Ga-doped wurtzite CdS (P6₃mc) with Ga on 1.39% of the Cd sites (2.8×10²⁰ cm⁻³), periodically arranged neutral impurities, cell dimensions from r2SCAN+rVV10 for the undoped crystal, no spin-orbit interaction by TASK on r2SCAN geometries (remark: not checked against measurements) → free electrons per dopant 1
heavily Te-doped Si<sub>3</sub>Ge (P-4m2) with 3.12% substitution on the Ge sublattice (3.8×10²⁰ cm⁻³), periodically doped ordered alloy, neutral impurities, r2SCAN cell parameters from before doping, excluding SOC by r2SCAN (remark: not checked against measurements) → free electrons per dopant 2
α-Ga<sub>2</sub>O<sub>3</sub> (R-3c) doped with Hf on 1.56% of the Ga sites (6.5×10²⁰ cm⁻³), periodic neutral impurities, r2SCAN lattice of the undoped host, spin-orbit coupling neglected by TASK on r2SCAN geometries (remark: not checked against measurements) → free electrons per dopant 1
ZnO:I (P6₃mc) with [I] = 5.9×10²⁰ cm⁻³ (1.39% of O sites), periodic neutral impurities, r2SCAN lattice of the undoped host, spin-orbit coupling neglected by LAK on r2SCAN geometries (remark: not checked against measurements) → free electrons per dopant 1
AlP (F-43m) with Sn on 1.56% of the Al sites (3.8×10²⁰ cm⁻³), periodic array of neutral dopants, at the undoped r2SCAN lattice, no spin-orbit coupling by LAK on r2SCAN geometries (remark: not checked against measurements) → free electrons per dopant 1
BP (F-43m) with Si on 3.12% of the B sites (1.3×10²¹ cm⁻³), periodic array of neutral dopants, at the undoped r2SCAN lattice, no spin-orbit coupling by TASK on r2SCAN geometries (remark: not checked against measurements) → free electrons per dopant 1
MgZnO<sub>2</sub> (space group 26, Pmc2₁) with an Nb concentration of 6.6×10²⁰ cm⁻³ on Zn sites (3.12% of them), periodically doped ordered alloy, neutral impurities, r2SCAN cell parameters from before doping, excluding SOC by TASK on r2SCAN geometries (remark: not checked against measurements; one dopant per cell can't show mixed charge states) → free electrons per dopant 1
ZnO (hexagonal, P63mc) with 6.25% Bi occupancy on the Zn site (2.6×10²¹ cm⁻³), periodic neutral impurities, r2SCAN lattice of the undoped host, spin-orbit coupling neglected by TASK on r2SCAN geometries (remark: not checked against measurements; one dopant per cell can't show mixed charge states) → free electrons per dopant 1